{"compound": "TaMnCo2", "space_group": "Fm-3m, No. 225", "method": "DFT-r2SCAN", "mean atomic volume [Å³/atom]": 13.2}
{"compound": "Fe2Co5Ga", "space_group": "P4/mmm, No. 123", "method": "DFT-r2SCAN", "mean atomic volume [Å³/atom]": 11.4}
{"compound": "LiBC7", "space_group": "Pnma", "system": "(001) surface", "method": "r2SCAN+rVV10", "IP [eV]": 2.44}
{"compound": "ordered PrMn2Ge0.25Si0.75C", "space_group": "Pm, No. 6", "method": "DFT-r2SCAN", "shear modulus of elasticity [GPa]": 77, "E [GPa]": 182}
{"compound": "Cs2Ag3HfF12", "space_group": "C2", "method": "DFT-r2SCAN", "maximum atomic magnetic moment μ_max [μB]": 0.50, "saturation magnetization [T]": 0.00, "ferromagnetic stabilization energy relative to the lowest competing magnetic order [meV per magnetic atom]": -59}
{"compound": "YScMnNiIr", "space_group": "I4/mmm, No. 139", "method": "DFT-r2SCAN", "calculated band gap [eV]": 0.00}
{"compound": "Li2FeV(P2O7)2", "space_group": "P1, No. 1", "method": "r2SCAN+U", "remark": "the magnetic order is undecided", "total magnetic moment per atom [μ_B/atom]": 0.14}
{"compound": "AuGeNbO5", "space_group": "Pca21", "method": "r2SCAN+rVV10", "calculated smallest direct band-gap energy Eg,dir [eV]": 1.11}
{"compound": "Mg5Ni3O8", "space_group": "I4/mmm, No. 139", "method": "DFT-r2SCAN", "ρ_calc [g/cc]": 4.79, "energy relative to competing phases [meV atom⁻¹]": 4, "atomization energy per atom [eV atom⁻¹]": 5.14}
{"compound": "B20 cobalt monosilicide", "space_group": "P213, No. 198", "system": "(210) facet, spin-restricted", "method": "DFT-PBEsol", "γ_surf [J/m²]": 2.39}
{"compound": "BaSrTiF6", "space_group": "Pbcn, No. 60", "method": "r2SCAN+U", "remark": "the magnetic order is undecided", "maximum atomic magnetic moment μ_max [μB]": 1.38, "saturation magnetization [T]": 0.16, "ferromagnetic stabilization energy relative to the lowest competing magnetic order [meV per magnetic atom]": 0.0}
{"compound": "Mo3O4F4", "space_group": "P3m1, No. 156", "method": "DFT-HSE06", "calculated band gap [eV]": 3.51}